ordered Hf0.5Zr0.5O2 [Pc, #7], gallium–aluminum complex (GaHf–AlHf), polar orthorhombic phase, Hf and Zr in alternate (001) planes, charge -1, spin 1/2, about C1 symmetry, nucleus: Hf with 7 O at 2.05 to 2.30 Å, 3.59 Å from the atom with the most spin by HSE06 (remark: this charge is never the stable one; the isotropic part lacks core polarization) -> isotropic hyperfine coupling constant of ¹⁷⁷Hf -7.33 MHz, ¹⁷⁷Hf anisotropic hyperfine parameter b (A∥ = a + 2b) 0.50 MHz
Pd2Si (dipalladium silicide) [P-62m, #189], Cl bound to the Pd vacancy, lowest inequivalent Pd site, Cl nearest neighbours: 6 Pd, 5 Si, host Si off its lattice sites by r2SCAN -> Cl vibrational energy ħω (lowest of three modes, frozen host lattice) 16 meV, Cl LVM energy (middle of 3 modes, fixed host) 22 meV, highest Cl vibrational frequency ħω in the rigid-lattice approximation 23 meV
amorphous SiO2 with 1.4 free OH per nm², top Si atom (originally bonded to 4 O) carrying 2 tfac (the surface has 2 H on its O atoms; tfac = trifluoroacetylacetonate), 1.45 nm² cell by r2SCAN+rVV10 (remark: a state may be metastable; another Si also takes a fifth neighbour, which the equation doesn't show; one patch of a glass that a learned potential made; the site is in a strained three-membered ring; the surface is metastable, as it has a lower form) -> outward displacement of the Si atom 1.04 Å, residual coordination number of the Si atom to the surface 1
Si-Si oxidation in the Si(SiH3)2(OH)-SiH3 silicon cluster model by H2O2(aq), with 4 extra water molecules treated explicitly, 1 mol L⁻¹ etchant, oxidation via a multistep mechanism by PBE0-D3(BJ)/SMD//B3LYP-D4 (remark: this method missed its lab check; in ωB97M-V/SMD it lies below a neighboring minimum, so is no barrier from that side) -> free energy of TS1 (Si–O formation with H transfer) relative to the isolated reactants at 25 °C 72.0 kJ mol⁻¹
diamond cubic elemental silicon, nickel–aluminum complex (Ni(i)–Al(Si)), spin-polarized, total moment 1 μB at charge state 0 and 0 μB at charge state -1 by HISS (remark: such values missed their lab check) -> photon energy of vertical emission on electron capture at charge 0, if radiative 0.30 eV, vertical optical ionization energy, electron to the conduction band, initial charge state -1 0.56 eV, vertical emission energy for radiative hole capture at charge state -1 0.86 eV, vertical photoionisation energy for hole release from charge state 0 1.13 eV
NH2/NH-terminated β-Si3N4(0001) with 6.0 NH2 nm⁻² and 6.0 NH nm⁻², N atom (in C6H18N3Zr; bonded to 2 C and Zr; one of 2 alike) of the adsorbed product of the step N-Zr(NEtMe)3* + NH3 → N-Zr(NH2)(NEtMe)2* + HNEtMe (earlier: Zr(NEtMe)4 binds at N-H and loses NEtMe as HNEtMe), areal coverage of 0.67 per square nanometer by r2SCAN ΔSCF on r2SCAN+rVV10 geometries (remark: not checked against measurements; the product may have lower forms) -> N 1s binding energy shift relative to N bonded to 2 C and Zr in gas-phase TEMAZ -1.60 eV, initial-state part of the N 1s shift (relative to N bonded to 2 C and Zr in gaseous Zr(NEtMe)4) -0.86 eV, final-state (screening) part of the N 1s shift (relative to N bonded to 2 C and Zr in gaseous Zr(NEtMe)4) -0.74 eV
ZnTe (zinc telluride) [F-43m, #216], hydrogen–vacancy complex (H(i)–V(Te)), most stable geometry for each charge state by HSE06 (remark: not checked against measurements) -> variation in defect formation energy with Fermi level at the top of the valence band, charge state +1, isotropic volume change of -1.5% -1 meV, variation in defect formation energy with Fermi level at the top of the valence band, charge state +1, isotropic volume change of +1.5% -8 meV, change in defect formation energy at -2% biaxial strain in the (001) plane, most favorable orientation, charge state +1, Fermi level at the VBM -64 meV, change in defect formation energy at +2% biaxial strain in the (001) plane, most favorable orientation, charge state +1, Fermi level at the VBM 26 meV, E_form(ε = -1%) − E_form(ε = 0), uniaxial σ ∥ [110], q = +1, E_F = E_V, lowest-energy orientation -21 meV, E_form(ε = +1%) − E_form(ε = 0), uniaxial σ ∥ [110], q = +1, E_F = E_V, lowest-energy orientation 1 meV
a Ga vacancy near the interface of Al2SiO5 on GaN(0001), 6.1 Å into the GaN from interface 1, the Ga face, (0001), of GaN against Al2SiO5, at a site bonded to 4 N by r2SCAN (remark: one site in one model; shallow levels aren't counted; the defect moves or rebonds away from this site) -> thermodynamically stable charge state for E_F at the GaN valence band maximum 3 e, stable charge q at the GaN conduction-band edge Fermi level position -3 e
decomposition of Si3H8* to SiH3SiHSiH3* + H* over silicon-terminated Mo3Si(110) with preadsorbed chlorine (8.9 atoms/nm²), A = 1.35 nm² by harmonic transition-state theory on RPBE//rev-vdW-DF2 (remark: the saddle has no imaginary mode on a rigid slab; the layer rearranges into a higher form than its reference, and a lower one may exist; the barrier may be too low, as DFT didn't follow the whole path; the saddle is mainly another motion than the bond's breaking; the reactant is unbound in this method, so this means little) -> log10 of the rate constant of the forward reaction in s⁻¹ at 200 °C -29.9, log10 of the rate constant of the forward reaction in s⁻¹ at 300 °C -23.0, log10 of the rate constant of the forward reaction in s⁻¹ at 400 °C -18.2
bixbyite diindium trioxide [Ia-3, #206], nitrogen–molybdenum complex (NO–MoIn), charge +2, C1 symmetry, local vibrational mode: the 3rd highest of 4 found about its light atoms, mostly of atoms other than the defect's N, in a phonon gap by r2SCAN (remark: its lab check passed, but had no case like this) -> harmonic wavenumber shift Δν for ¹⁵N-for-¹⁴N substitution at the defect's nitrogen atom -0.5 cm-1
uncovered (110) face of tungsten, O atom (in C4H10O2P; bonded to H and P, and to W of the surface) of reacted BuPO3H2 (split into C4H10O2P (on W) and OH (on W)), areal coverage of 0.67 per square nanometer by PBEsol ΔSCF on r2SCAN+rVV10 geometries (remark: its lab check passed, but had no case like this; other products may be lower) -> binding energy of the O 1s photoemission line (zero at the Fermi level, calibrated using one measured line) 533.06 eV
Si dangling bond (backed by two O and one Si) with added O near the interface of SiO2 on Si(001) (model 2), z = 0.9 Å into amorphous SiO2, with z = 0 at interface 1 by HISS (remark: one site in one model; the defect moves or rebonds away from this site; the site was built around H, so may be tight; a lower structure may be missing; the passivant also bonds to other atoms; not checked against measurements) -> binding energy of O relative to a free O atom (positive if bound), charge state +1 before and after binding 5.58 eV, binding energy referenced to a single O atom in vacuum (p-type limit with E_F at the Si VBM, positive for exothermic binding) 5.58 eV, binding energy relative to an isolated O atom with the Fermi level at Si midgap (positive = bound) 5.58 eV, energy required to remove O as a free atom with E_F at the bottom of the Si conduction band 6.30 eV
SF6-adsorbed slab of hydroxylated β-Ga2O3(010) with 5.8 terminal OH and 5.8 bridging OH per nm², adsorbed as the whole molecule, 0.73 per square nanometre by ωB97M-V//r2SCAN+rVV10 (remark: not checked against measurements) -> adsorption energy, defined as E(adsorbate/surface) − E(surface) − E(free adsorbate) -0.37 eV
a-In–Ga–Zn–O with cation ratio In:Ga:Zn = 3:1:1, O atom (bonded to 2 In, 1 Ga and 1 Zn at 1.85 to 2.25 Å), defect-free, melt-quenched sample 8 by r2SCAN (remark: such values missed their lab check; a learned potential made the glass) -> oxygen-17 quadrupolar coupling C_Q 2.65 MHz, asymmetry parameter of the nuclear quadrupole interaction 0.64
bixbyite yttrium sesquioxide, oxygen–oxygen complex (O(i)–O(i)), charge -2, C1 symmetry, local vibrational mode: the 3rd highest of 4 by PBEsol at r2SCAN's lattice (remark: its lab check passed, but had no case like this; may lie within the host's longitudinal optical band) -> wave number within the harmonic approximation 617 cm-1
Si-terminated CoSi2(111)/β-Si3N4(0001) coincidence interface with W on the Co site, area per solute 0.49 nm², supercell with 4:1 surface cells, rotation angle 0°, in-plane strains in Si3N4 of -1.2% and -1.2% by RPBE (remark: not checked against measurements; an idealized interface, with no sites tried inside the Si3N4; depends on the coverage, as the cell is narrow) -> segregation energy from its most stable form, off the lattice sites beside an empty Co site, in bulk CoSi2 (negative if bound) (most stable site) -1.01 eV